{"compound": "CH₃N(CH₃)CH₂C(CH₃)O on a NiSi(010) surface terminated by both Ni and Si atoms (indexed with b < a < c)", "method": "detailed balance with unit sticking on rev-vdW-DF2", "remark": "this method missed its lab check on binding energies", "log10 k_des (s⁻¹) at 200 °C": -9.4, "log10 k_des (s⁻¹) at 300 °C": -4.1, "log10 k_des (s⁻¹) at 400 °C": -0.5}
{"compound": "Si-Si bond oxidation by H₂O₂ in water (silicon cluster model SiH(SiH₃)₂-SiH₃)", "system": "3 additional explicit water molecules, 1 M etchant, stepwise oxidation", "method": "ωB97M-V/SMD//B3LYP-D4", "remark": "this method missed its lab check; in ωB97M-V/SMD it lies below a neighboring minimum, so is no barrier from that side", "Gibbs free energy of the first transition state (Si-O bond formation and 2 H transfers) relative to the separated reactants at 25 °C [kJ mol⁻¹]": 101.4}
{"compound": "gas-phase reaction SI → S + I", "method": "ωB97M-V//PBE0-D3(BJ)", "remark": "not checked against measurements; spin-orbit coupling is treated only roughly", "bond strength as the dissociation enthalpy at T = 298 K [kJ mol⁻¹]": 210.6, "Gibbs free energy of reaction at 298 K and 1 bar [kJ mol⁻¹]": 182, "Gibbs free energy of reaction at 500 K and 1 bar [kJ mol⁻¹]": 162, "Gibbs free energy of reaction at 700 K and 1 bar [kJ mol⁻¹]": 141}
{"compound": "N-terminated rock-salt TaN(111) / MnP-type NiSi(010) junction", "system": "from bottom to top, interface supercell of 10:3 surface cells, strain no more than 1.7%, close-packed rows 7° off those of the crystal before", "method": "r²SCAN", "remark": "an idealized interface", "areal net Bader charge density of the lower TaN slab [e/nm²]": -5.8, "areal net Bader charge of the upper NiSi [e/nm²]": 5.8}
{"compound": "gas-phase reaction La(SH)⁺ → La + SH⁺", "method": "ωB97M-V//ωB97X-D3(BJ)", "remark": "not checked against measurements; an atom's spin-orbit lowering may be too small", "ΔE of dissociation at 0 K [eV]": 8.57}
{"compound": "alpha-BeO", "system": "Ti substitutional on Be (Ti(Be))", "method": "r²SCAN with HSE06 band edges", "remark": "less sure for a partly filled d or f shell; the host's gap may be too narrow; this method missed its lab check", "(2-/-) thermodynamic transition level above the valence band edge [eV]": 9.03, "(2-/-) thermodynamic transition level below the conduction band edge [eV]": 0.53}
{"compound": "Ge", "system": "substitutional N impurity (N(Ge)), at the measured lattice, charge 0, spin 1/2, about C3v symmetry, nucleus: Ge with 4 Ge at 2.44 to 2.49 Å, 2.49 Å from the atom with the most spin, mean of 6 alike", "method": "HSE", "remark": "probably depends on the cell's size; sensitive to the k-mesh; rough, as it's sensitive to the k-mesh; the isotropic part lacks core polarization", "⁷³Ge principal hyperfine coupling constant of smallest magnitude [MHz]": -6.86, "intermediate-magnitude principal value of the ⁷³Ge hyperfine tensor [MHz]": -7.34, "⁷³Ge A-tensor eigenvalue of largest magnitude [MHz]": -9.01}
{"compound": "bare Mo(110) surface", "system": "inhibitor layer of 2,2,6,6-tetramethyl-3,5-heptanedione (enol) (bound by Hthd → C11H19O2* + ½ H2), 1.54 nm² surface unit cell", "method": "r²SCAN+rVV10", "remark": "this method missed its lab check on layers' densities and losses", "reaction energy per newly adsorbed molecule as the surface density rises from 0 to 0.7 molecules/nm² [eV]": -3.84, "reaction energy per newly adsorbed molecule as the surface density rises from 0.7 to 1.3 molecules/nm² [eV]": -3.81, "reaction energy per newly adsorbed molecule as the surface density rises from 1.3 to 2 molecules/nm² [eV]": -1.69}
{"compound": "monoclinic (P21/c) HfO2", "system": "clamped to the polar phase's (001) plane at +2% biaxial strain, in its own lowest orientation", "method": "r²SCAN+rVV10", "monoclinic angle [°]": 99.7, "volume per cation [Å³]": 34.43, "σ_∥ (mean in-plane stress, tensile positive) [GPa]": -0.2}
{"compound": "RuO₄ on Ru(0001)", "method": "RPBE//rev-vdW-DF2", "remark": "the same calculation in rev-vdW-DF2 missed its lab check on binding energies; some starts fell apart, so it may be short-lived", "ΔG_ads (harmonic approximation, 200 °C, 10 Pa) [eV]": -1.65, "ΔG_ads (harmonic approximation, 300 °C, 10 Pa) [eV]": -1.40, "ΔG_ads (harmonic approximation, 400 °C, 10 Pa) [eV]": -1.16}
{"compound": "Si(110) covered with adsorbed hydrogen", "system": "neutral Sn atom on Si's site, 1.25 nm² surface cell", "method": "HSE06-D3(BJ)//r²SCAN+rVV10", "remark": "its k-points omit Γ, so the gap may be too wide", "calculated gap of the thin slab with its surface states (with Sn in the third atomic layer) [eV]": 1.88, "highest occupied level of the slab (with Sn in the third atomic layer, relative to vacuum) [eV]": -5.23, "lowest unoccupied level of the slab (with Sn in the third atomic layer, relative to vacuum) [eV]": -3.35, "calculated gap of the thin slab with its surface states (with Sn in the fourth atomic layer) [eV]": 1.89, "highest occupied level of the slab (with Sn in the fourth atomic layer, relative to vacuum) [eV]": -5.22, "lowest unoccupied level of the slab (with Sn in the fourth atomic layer, relative to vacuum) [eV]": -3.33}
{"compound": "gaseous HfCl4(OMe2)", "system": "name: tetrachloro(dimethyl ether)hafnium", "method": "ωB97M-V without VV10//ωB97X-D3(BJ)", "remark": "not checked against measurements", "orientationally averaged static electronic polarizability [Å³]": 18.6}
{"compound": "aqueous conversion of [TeCl4(H2O)2] (octahedral, singlet) to [TeCl4(H2O)] (square pyramidal, singlet)", "system": "H₂O(l) used to balance the equation", "method": "LC-ωPBE-D3(BJ)/SMD//B3LYP-D4 with no outer waters", "remark": "not checked against measurements", "ΔG°(25 °C) [kJ mol⁻¹]": -11.0}
{"compound": "fifth transition state in the aqueous cleavage of the Ge-N bond of Ge(OH)3-NH2 (a cluster model of the oxidised surface of a nitride of Ge) by H2O2 (keeping its O-O bond)", "system": "3 further explicit waters, etchant at 1 mol/L, associative path; at this point: Ge-N breaks", "method": "ωB97M-V/SMD//B3LYP-D4", "Ge-N Wiberg bond order (bond to the leaving group)": 0.08, "IAO-derived charge of the germanium center [e]": 1.76, "IAO charge q(N) of the leaving atom [e]": -0.86}
{"compound": "a-InGaZnO₄ at a low density of 5.24 g/cm³", "system": "In atom (bonded to 6 O at 2.07 to 2.39 Å), undefected host, quenched structure no. 6", "method": "HSE06 on r²SCAN geometries", "remark": "such values missed their lab check, which had only other elements; a learned potential made the glass", "nuclear quadrupole interaction constant C_Q(¹¹⁵In) [MHz]": 231}
{"compound": "AlN", "space_group": "P63mc", "system": "cleavage on the (11-20) plane, wurtzite structure, cut between atomic planes 1.55 Å apart, with Al and N outermost on both sides", "method": "r²SCAN+rVV10 on r²SCAN geometries", "remark": "not checked against measurements", "Griffith work of fracture after relaxation in a 1×1 in-plane cell (both fracture surfaces together) [J m-2]": 5.47, "unrelaxed work of separation (both surfaces combined) [J m-2]": 6.41, "maximum traction under rigid separation (estimated at the r2SCAN peak-traction opening) [GPa]": 46.7}
{"compound": "amorphous In-Ga-Zn oxide (In:Ga:Zn = 2:1:1)", "system": "Ga atom (bonded to 4 O at 1.81 to 1.89 Å), defect-free, quenched sample 6", "method": "LAK on r²SCAN geometries", "remark": "such values missed their lab check; a learned potential made the glass", "⁷¹Ga QCC (C_Q) [MHz]": 20.7}
{"compound": "amorphous InGaO_x (In/Ga = 1/1)", "system": "O atom (bonded to 3 In and 1 Ga; 3.22 Å from the defect) at interstitial H (charge -1; as a hydroxyl; nearest metals Ga at 2.4 Å, Ga at 2.5 Å, In at 2.7 Å, In at 2.7 Å and Ga at 2.7 Å)", "method": "r²SCAN", "remark": "such values missed their lab check; a learned potential made the glass; metals trap two of the electrons, and in HSE06 such forms are almost never as stable as charge +1; includes a lasting rearrangement of the glass", "¹⁷O quadrupole coupling constant (C_Q) [MHz]": -2.36, "η (EFG)": 0.35}
{"compound": "the reaction CH3CH2CH* → CH3CH2C* + H* on Ir(211)", "method": "optB88-vdW//rev-vdW-DF2", "remark": "the same calculation in rev-vdW-DF2 missed its lab check", "energy barrier for the surface reaction from the adsorbed initial state [eV]": 0.38}
{"compound": "third transition state in the aqueous cleavage of the Si-N bond of Si(OH)3-NH2 (a cluster model of silicon nitride) by F⁻", "system": "1 further explicit water, etchant at 1 mol/L, associative path; at this point: H transfer", "method": "ωB97M-V/SMD//B3LYP-D4", "Si-N Wiberg bond order (bond to the leaving group)": 0.39, "IAO-derived charge of the silicon center [e]": 1.88, "IAO charge q(N) of the leaving atom [e]": -0.78}
{"compound": "amorphous In-Zn oxide (In:Zn = 1:2)", "system": "Zn atom (bonded to 4 O; 2.19 Å from the defect) at an O vacancy (charge +2; the missing O was bonded to 3 In and 2 Zn; nearest metals Zn at 2.2 Å, In at 2.4 Å, In at 2.4 Å, Zn at 2.4 Å and In at 2.6 Å)", "method": "HSE06 on r²SCAN geometries", "remark": "such values missed their lab check; a learned potential made the glass; the sign means little, as η is near 1", "QCC C_Q for Zn-67 [MHz]": -12.5}
{"compound": "initially bare Pd(110), after adsorbing 14.0 Cl per nm²", "system": "reaction HCl(g) → Cl(surface) + 1/2 H2(g), 0.86 nm² cell", "method": "RPBE//r²SCAN+rVV10", "remark": "r2SCAN+rVV10 missed its lab check; a rebuilt layer, which a real surface needn't reach; its electronic state is in doubt; r2SCAN+rVV10's magnetism here may be an artefact", "mean reaction energy between zero coverage and this coverage [eV]": 0.02}
{"compound": "loss of one H atom from adsorbed CH₃C(N)NC(CH₂)CHO to the Cu(111) surface, leaving CH₃C(N)NC(CH₂)CO* and H*", "method": "harmonic transition-state theory on r²SCAN+rVV10//rev-vdW-DF2", "remark": "the same calculation in rev-vdW-DF2 missed its lab check on barriers", "log10(k_1/s⁻¹), forward step, T = 200 °C": 3.8, "log10(k_1/s⁻¹), forward step, T = 300 °C": 5.5, "log10(k_1/s⁻¹), forward step, T = 400 °C": 6.7, "lg(k_rev/s⁻¹) at 300 °C, site-normalised, unit coverages": 8.2}
{"compound": "beta-Si₃N₄", "system": "P substitutional on Si (P(Si)), net magnetization 0 μB (q = -1), 1 μB (q = -2)", "method": "HSE", "remark": "it has rearranged away from the named sites; one charge is never the lowest (negative U); from an extrapolated curve; such barriers missed their lab check, and real ones can be far lower", "Marcus activation energy for electron capture by the defect in charge state -1 [eV]": 0.24, "non-radiative hole-capture barrier by Marcus theory, starting from charge state -2 [eV]": 1.63}